DFT results

1. HfTi4N5 in I4/mmm, Ta substituting for Hf, 1 in 5: HSE06 ΔE_sub 1.2 eV
2. tetradymite-type Sb2SeTe2 in R-3m, Li substituting for Sb, 1 in 14: SCAN+rVV10 (remark: doubtful: it includes the strain energy of another functional's geometry) ΔE_sub -0.9 eV
3. Cu2GeS3 (copper germanium sulfide) in Imm2, #44, indium atom occupying a germanium lattice site, 1/5 substitution: r2SCAN+D3(BJ)-ATM (remark: doubtful: it includes the strain energy of another functional's geometry) ΔE_sub -0.9 eV
4. D03 triiron silicide, hafnium atom occupying an iron lattice site (next to 4 Fe and 4 Si), 1/24 substitution: r2SCAN+rVV10 ΔE_sub 0.7 eV
5. Ca5Sn3H in Fmmm, Sr substituting for Ca (4-fold site), 1 in 20: HSE06 (remark: doubtful: it includes the strain energy of another functional's geometry) ΔE_sub 0.2 eV
6. stannite-type copper zinc germanium sulfide, niobium atom occupying a zinc lattice site, 1/5 substitution: r2SCAN+D3(BJ)-ATM ΔE_sub 1.6 eV
7. Mg4In3 in P6_3/m, #176, lead atom occupying a magnesium lattice site (next to 9 In and 3 Mg), 1/16 substitution: r2SCAN+SOC (remark: doubtful: it includes the strain energy of another functional's geometry) ΔE_sub 0.5 eV
8. MgAgSe2O6 in C2/m, I substituting for Se, 1 in 6: HSE06 (remark: doubtful: the cells may be in different spin or electronic states, so their differences needn't come from the stated change) ΔE_sub 1.1 eV
9. wurtzite CdS in P63mc, Te substituting for Cd, 1 in 24: HSE06 ΔE_sub 3.4 eV
10. BaAs2P in C2/m, #12, silicon atom occupying a phosphorus lattice site, 1/8 substitution: HSE06 ΔE_sub 1.1 eV
11. Ga5Al3N6As2 in P3m1, #156, sulfur atom occupying an arsenic lattice site (next to 4 Ga), 1/6 substitution: LDA (remark: doubtful: it includes the strain energy of another functional's geometry) ΔE_sub -2.6 eV
12. vacancy-ordered double perovskite cesium tellurium bromide in Fm-3m, #225, selenium atom occupying a bromine lattice site, 1/24 substitution: PBEsol ΔE_sub 2.3 eV
13. Ga3Al5P5As3 in Cm, #8, cadmium atom occupying a gallium lattice site (site 3 of 3), 1/6 substitution: r2SCAN+SOC ΔE_sub 1.5 eV
14. Ta2Si in I4/mcm, Ir substituting for Si, 1 in 8: PBEsol ΔE_sub 0.5 eV
15. Ba2SrCl6 in P-62m, Se substituting for Cl (12-fold site), 1 in 36: r2SCAN+D3(BJ)-ATM (remark: doubtful: it includes the strain energy of another functional's geometry) ΔE_sub 3.6 eV
16. Sc10Sb3Te3 in P-62m, #189, bismuth atom occupying a scandium lattice site (next to 3 Sb, 2 Sc and 3 Te), 1/20 substitution: mBEEF (remark: doubtful: it includes the strain energy of another functional's geometry) ΔE_sub 1.9 eV
17. SrMg2Rh in R3m, #160, calcium atom occupying a magnesium lattice site (site 1 of 2), 1/16 substitution: PBEsol ΔE_sub 0.2 eV
18. USb in Pm-3m, Bi substituting for Sb, 1 in 16: LDA ΔE_sub 0.6 eV
19. W3ReSSe7 in P1, #1, vanadium atom occupying a tungsten lattice site (next to 2 S and 4 Se), 1/6 substitution: HSE06+D3(BJ) (remark: doubtful: the cell's symmetry or starting geometry may have kept it from a lower structure) ΔE_sub -0.9 eV
20. HfTaSe in P4/nmm, #129, molybdenum atom occupying a tantalum lattice site, 1/8 substitution: MS-B86bl (remark: doubtful: it includes the strain energy of another functional's geometry) ΔE_sub -0.1 eV
21. LaAg3Al2 in P6/mmm, #191, lead atom occupying an aluminum lattice site, 1/12 substitution: PBEsol ΔE_sub 1.0 eV
22. SrMg4AgZn2 in R-3m, Cd substituting for Ag, 1 in 4: MS-B86bl (remark: doubtful: it includes the strain energy of another functional's geometry) ΔE_sub 0.3 eV
23. GeBi2Te4 in R-3m, Ca substituting for Bi, 1 in 8: HSE06 (remark: doubtful: it includes the strain energy of another functional's geometry) ΔE_sub -2.2 eV
24. In5Ga2P5As2 in Imm2, #44, antimony atom occupying an arsenic lattice site (next to 4 In), 1/4 substitution: r2SCAN-L (remark: doubtful: it includes the strain energy of another functional's geometry) ΔE_sub 0.6 eV